First-principles data

crystal; symmetry; case; method; remark; result
anatase TiO2; I41/amd; Mg on Ti's site next to interstitial H, charge -1; r2SCAN meta-GGA; such values missed their lab check, which had only other elements; "average change in titanium 2p binding energy from its perfect-crystal value for 2 atoms 2.5 Å from the defect center (initial-state approximation) -0.26 eV; initial-state Ti 2p core-level shift ΔE_B with respect to the perfect crystal for the atom at 3.7 Å from the defect centre -0.28 eV; initial-state Ti 2p core-level shift ΔE_B with respect to the perfect crystal for the atom at 4.3 Å from the defect centre -0.27 eV; initial-state Ti 2p core-level shift ΔE_B with respect to the perfect crystal for the atom at 4.5 Å from the defect centre -0.28 eV"
tetragonal SrTiO3; I4/mcm; F on O's site, charge +1, on the O site with 2 Ti at 1.96 Å and 4 Sr at 2.67 to 2.85 Å; r2SCAN meta-GGA; such values missed their lab check, which had only other elements; "average change in titanium 2p binding energy from its perfect-crystal value for 2 atoms 2.1 Å from the defect center (initial-state approximation) -0.11 eV; average change in strontium 3d binding energy from its perfect-crystal value for 2 atoms 2.7 Å from the defect center (initial-state approximation) 0.08 eV; average change in strontium 3d binding energy from its perfect-crystal value for 2 atoms 2.9 Å from the defect center (initial-state approximation) -0.01 eV"